r²SCAN predicts that Cr<sub>Ta</sub> (6-fold site) in epsilon-tantalum nitride [P-62m] (5.56% Cr-doped) (remark: doubtful: the cells may differ in a second way, such as a distortion that only some of them made, so their differences needn't come from the stated change) has a mean distance from the doped site to its 6 nearest neighbours of 2.180 Å.